DFT results

Si-doped InAlP2 (P4̅m2), 6.25% Si_P, 1.4×10²¹ cm⁻³, ordered alloy, periodic dopants in charge state q = 0, undoped lattice parameters from r2SCAN by r2SCAN meta-GGA (remark: not checked against measurements) -> change from spin-orbit coupling in the Fermi level's depth in the band (undoped host with as many holes in rigid bands) 0.026 eV
amorphous In-Zn oxide (In:Zn = 5:1), O atom (bonded to 3 In and 1 Zn; 3.13 Å from the defect) at an O vacancy holding two H (charge +2; as one H on metal and a hydroxyl; the missing O was bonded to 3 In; nearest metals In at 1.9 Å, In at 2.2 Å, In at 2.7 Å, In at 3.1 Å and In at 3.3 Å) by LAK on r2SCAN geometries (remark: such values missed their lab check; a learned potential made the glass) -> quadrupole coupling C_Q of ¹⁷O -2.65 MHz
GB diffusion of In in the Σ5 (310)[001] symmetric tilt GB of fcc Rh by DFT (PBEsol) (remark: the same calculation in r2SCAN missed its lab check; may depend on the cell's width) -> migration barrier of the In interstitial or interstitialcy (along [001]) 1.07 eV, migration barrier of the In interstitial or interstitialcy (along [1-30]) 1.35 eV
Ga1 In1 O4 Zn1 (space group R3m, #160), aluminum substitutional on indium, ordered structure, neutral charge state by PBEsol (partly with r2SCAN force constants) + T-matrix (remark: not checked against measurements; the real, disordered material conducts heat much less well) -> lowest resonant phonon-scattering frequency (sharp or broad, from the scattering phase shifts) 4.0 THz
Ga2O3 in the amorphous phase, O atom (bonded to 3 Ga; 3.32 Å from the defect) at an O vacancy (charge +2; the missing O was bonded to 3 Ga; nearest metals Ga at 2.4 Å, Ga at 2.5 Å, Ga at 2.7 Å, Ga at 3.1 Å and Ga at 3.7 Å) by r2SCAN meta-GGA (remark: such values missed their lab check; a learned potential made the glass; includes a lasting rearrangement of the glass) -> quadrupole coupling C_Q of ¹⁷O 6.57 MHz, field-gradient asymmetry η 0.53
Si vacancy defect near the (111) Si/SiO2 interface, in Si, 3.8 Å from interface 2, site coordinated by 4 Si, E_F at the Si VBM, chemical potential referenced to Si by HSE06 hybrid DFT (remark: one site in one model; not checked against measurements) -> formation energy (charge -2) 5.98 eV
N2 O1 Si2 (space group Cmc21, #36), defect pair of an aluminum substitutional on silicon and a fluorine substitutional on oxygen, charge -1, spin 1/2, about C1 symmetry, nucleus: F with 1 Al at 1.84 Å and 1 Si at 1.93 Å, part of the defect, 1.93 Å from the atom with the most spin by PBEsol on HSE06 geometries (remark: this charge is never the stable one) -> net spin on the atom (in its Voronoi cell) 0.154 electrons
otherwise H-covered 3C-SiC(001)-2×1, reaction SiHCl(g) → SiHCl* (addition to dangling bonds; the Si atom bridges the two sites) at the two atoms of one dimer (bare Si and bare Si), 1.52 nm² cell by rev-vdW-DF2//r2SCAN+rVV10 (remark: not checked against measurements) -> reaction energy (from the separated reactants to the product, at the best site found) -3.04 eV
pristine (10-10) surface of wurtzite ZnO, ordered monolayer of the carboxylic acid C13H26O2 (R-COOH → RCOO* + H*, R = dodecyl, H* on a surface anion), 1-molecule cell, 2.98 molecules/nm² by rev-vdW-DF2 (remark: not checked against measurements) -> reaction energy per molecule (from the uncoated surface and the gas, negative if favourable) -3.20 eV, reaction energy per area (from the uncoated surface and the gas, negative if favourable) -9.5 eV/nm²
the aqueous reaction H2O2 + Hf(OH)(OSiH3)3 → Hf(OH)(OOH)(OSiH3)2 + SiH3(OH), undissociated molecules at 1 mol/L in pure water, no explicit solvent by ωB97M-V/C-PCM//B3LYP-D4 (remark: checked against only a few measurements) -> Gibbs energy of reaction at 25 °C 11.5 kJ/mol
β-Si3N4 (space group P63/m), Al on Si's site next to B on Si's site, charge -1, spin 1/2, about Cs symmetry, nucleus: N with 1 B at 1.63 Å, 1 Si at 1.78 Å and 1 Al at 1.90 Å, with the most spin by r2SCAN on HSE06 geometries (remark: in a test radical the isotropic part was over 25% off the all-electron value) -> isotropic ¹⁴N hyperfine coupling a 50.7 MHz, axial ¹⁴N hyperfine coupling b (A∥ = a + 2b) 36.5 MHz
rutile TiO2 with 2 Ti replaced by Ga and 1 by W in a supercell of 16 formula units, most stable configuration found, relaxed to zero stress, Fmm2, undistorted rutile axes a ≤ b, single-domain at 0 K, fixed strain by DFT-LDA (remark: the same calculation in r2SCAN+rVV10 missed its lab check; undoped rutile TiO2 comes out much too soft) -> permittivity between fields of ±1 MV/cm (along b) 132, polarization induced by 1 MV/cm (along b) 11.63 μC/cm², energy density stored at 1 MV/cm (along b) 5.36 J/cm³
Si-Cl bond scission by HF in the halogen-etched Si model cluster Si(SiH3)3-Cl in water, 6 extra explicit H2O, [etchant] = 1 M, associative pathway by ωB97M-V/SMD//B3LYP-D4 (remark: this method missed its lab check; rough, as its top isn't a saddle) -> gas-phase electronic part of the Gibbs energy barrier at 25 °C -23.9 kJ/mol, continuum solvation part of the Gibbs energy barrier at 25 °C 1.1 kJ/mol, zero-point part of the Gibbs energy barrier at 25 °C 3.2 kJ/mol, thermal enthalpy part of the Gibbs energy barrier at 25 °C 1.8 kJ/mol, entropic (-TΔS) part of the Gibbs energy barrier at 25 °C 48.6 kJ/mol
the gas-phase protolysis Pt(CH3)(cod)Cl + HCl → Pt(cod)Cl2 + CH4, cod: 1,5-cyclooctadiene by transition-state theory with Eckart tunneling on r2SCAN-D4//ωB97X-D3(BJ) (remark: the same calculation in ωB97M-V missed its lab check on rates) -> log10 of the rate constant in cm³ molecule⁻¹ s⁻¹ (100 °C, high-pressure limit) -23.1, log10 of the rate constant in cm³ molecule⁻¹ s⁻¹ (200 °C, high-pressure limit) -21.2, log10 of the rate constant in cm³ molecule⁻¹ s⁻¹ (300 °C, high-pressure limit) -19.9, log10 of the rate constant in cm³ molecule⁻¹ s⁻¹ (400 °C, high-pressure limit) -19.0
amorphous mixed oxide of indium, gallium and zinc in the atomic proportions 2:1:3, In atom (bonded to 6 O; 2.31 Å from the defect) at an O vacancy with one H 3.7 Å away (charge +1; as H on metal; the missing O was bonded to 3 In and 2 Zn; the metals nearest to the vacant site are Zn at 2.2 Å, In at 2.2 Å, In at 2.3 Å, In at 2.5 Å and Zn at 2.5 Å) by LAK on r2SCAN geometries (remark: such values missed their lab check, which had only other elements; a learned potential made the glass) -> quadrupole coupling C_Q of ¹¹⁵In -127 MHz
BN (space group F-43m), Be on B's site next to a vacancy of N, charge -1, spin 1/2, about Cs symmetry, nucleus: B with 4 N at 1.54 to 1.57 Å, 2.48 Å from the atom with the most spin, mean of 2 alike by PBEsol on HSE06 geometries -> isotropic ¹¹B hyperfine coupling a 16.6 MHz, axial ¹¹B hyperfine coupling b (A∥ = a + 2b) 1.61 MHz, quadrupole coupling eQVzz/h of ¹¹B -0.23 MHz, net spin on the atom (in its Voronoi cell) 0.018 electrons